Pb2TeS [R-3m], (11-20) slab, 4.4 Å film
functional: optB88-vdW
remark: doubtful: it includes the strain energy of another functional's geometry
surface energy σ: 0.3 J/m²

Al4C2Si [R-3m], (11-20) slab, 5.3 Å film
functional: DFT-PBE
surface energy σ: 1.2 J/m²

L10 MnGa, (110) slab, 15.3 Å film
functional: DFT-r2SCAN
remark: doubtful: it includes the strain energy of another functional's geometry
surface energy σ: 1.2 J/m²

W3GeSi5 [Imm2], (010) slab, 9.8 Å film
functional: PET-MAD-S 1.6 (machine-learned potential)
surface energy σ: 3.0 J/m²

LiPd2Sn [Fm-3m], (110) surface, 4.4 Å film
functional: DFT-PBEsol
surface energy σ: 1.0 J/m²

CrB-type CaSi, (001) slab, 3.9 Å film
functional: MACE-MPA-0 (machine-learned potential)
surface energy σ: 0.7 J/m²

Al5P2As3 [Imm2], (100) slab, 7.9 Å film
functional: DFT-r2SCAN
remark: doubtful: it includes the strain energy of another functional's geometry
surface energy σ: 0.9 J/m²

α-Cr, (001) slab, 12.7 Å film
functional: DFT-PBEsol
remark: doubtful
surface energy σ: 3.7 J/m²
experimental value: Cr (bcc, Im-3m): mean surface energy 2.2 J/m²

TiMo2 [P21/m], (010) surface, 11.0 Å film
functional: EAM (force field)
surface energy σ: 1.9 J/m²

TaTiC2 [P4/mmm], (110) slab, 6.6 Å film
functional: PET-MAD-S 1.6 (machine-learned potential)
surface energy σ: 1.8 J/m²

TiGeSi [Imm2], (010) slab, 7.0 Å film
functional: vdW-DF-C09
remark: doubtful: it includes the strain energy of another functional's geometry
surface energy σ: 2.0 J/m²

Sc2TaNbN4 [P-6m2], (11-20) slab, 4.6 Å film
functional: PET-OMat-S (machine-learned potential)
surface energy σ: 2.5 J/m²

TiMoGe2Si2 [C2], (100) surface, 8.4 Å film
functional: vdW-DF-cx
remark: doubtful: it includes the strain energy of another functional's geometry
surface energy σ: 1.8 J/m²

karrooite (MgTi2O5), (001) slab, 10.0 Å film
functional: DFT-PBEsol
surface energy σ: 1.3 J/m²

auricupride (AuCu3), (111) slab, 12.9 Å film
functional: EAM (force field)
surface energy σ: 1.3 J/m²

MnP [Pnma], (001) slab, 11.6 Å film
functional: WC
remark: doubtful: it includes the strain energy of another functional's geometry
surface energy σ: 2.4 J/m²